DFT results

AlInN6Sc4 [P3m1, #156] / r2SCAN (remark: without LO-TO splitting) / maximum zone-center phonon frequency (no LO-TO splitting) 694 cm^-1
CuIrMg4 [I422, #97], at a pressure of 5 GPa / r2SCAN (remark: without LO-TO splitting) / maximum zone-center phonon frequency (no LO-TO splitting) 329 cm^-1
AgHf2Pd3 [P4mm, #99] / PET-OMat-S (machine-learned potential) (remark: without LO-TO splitting) / maximum zone-center phonon frequency (no LO-TO splitting) 178 cm^-1
Mg2Pb3S4Se [R3m] / r2SCAN (remark: without LO-TO splitting) / maximum zone-center phonon frequency (no LO-TO splitting) 345 cm^-1
γ-H4NBr [P4/nmm], +1.5% uniaxial strain along [100], other dimensions held / r²SCAN+D3(BJ) (remark: without LO-TO splitting) / maximum zone-center phonon frequency (no LO-TO splitting) 3267 cm^-1; vs experiment: unstrained H4NBr (phase II, disordered cubic (CsCl type), P-43m): highest zone-centre phonon = 3135 cm⁻¹ (single crystal, 300 K, F2 N-H stretch (nu3), highest Raman-active fundamental, Raman scattering)
Cu2Hf [P6/mmm, #191] / SG4 (remark: without LO-TO splitting) / maximum zone-center phonon frequency (no LO-TO splitting) 247 cm^-1
AgGa2PSe2 [I-4m2, #119] / PBEsol (remark: without LO-TO splitting) / maximum zone-center phonon frequency (no LO-TO splitting) 353 cm^-1
SiZr2 [I4/mcm, #140], in the unit cell of Zr2Ge / PET-MAD-S 1.6 (machine-learned potential) (remark: without LO-TO splitting) / maximum zone-center phonon frequency (no LO-TO splitting) 306 cm^-1